r2SCAN molecular dynamics gives one impact of a neutral 5 eV Cl atom on (100)-oriented Si slab with a 2×1 reconstruction and every dimer atom singly terminated by Cl (normal incidence, impact parameter 1.91 Å to Si (1.2 Å below the top) and 0.14 Å to another Si (2.5 Å below the top), slab at 0 K) (remark: one trajectory, not a mean) a kinetic energy of the retained atoms at the end of the 312 fs run of 2.69 eV, a rise in the system's potential energy when the run ends at 312 fs of 1.69 eV and an accumulated damping loss E_damp to the surrounding solid at the last time step (t = 312 fs) of 0.63 eV.